DFT results

| Compound | Symmetry | Case | Theory | Minimum over k of E_c(k) − E_v(k) in r2SCAN-based G0W0 [eV] | Minimum direct gap minus fundamental gap from G0W0 on top of r2SCAN [eV] |
|---|---|---|---|---|---|
| CsSc3In3NO2F20 | P-1, No. 2 | start: r²SCAN | G₀W₀@r2SCAN | 8.61 | 0.04 |
| WAlO4 | C2/m, No. 12 | - | G₀W₀@r2SCAN | 2.73 | 0.05 |
| Na2Se2O7 | Fdd2, No. 43 | - | G₀W₀@r2SCAN | 7.25 | 0.08 |
| LiLuN4O12 | I-4, No. 82 | start: r²SCAN | G₀W₀@r2SCAN | 9.06 | 0.02 |